First-principles data

compound  case  theory  remark  minimum E_seg with respect to an equivalent bulk NiSi site (negative if bound) [eV]
(011) twin boundary in MnP-type NiSi with interstitial hydrogen  1.51 solute atoms per nm²  RPBE  not checked against measurements  -0.11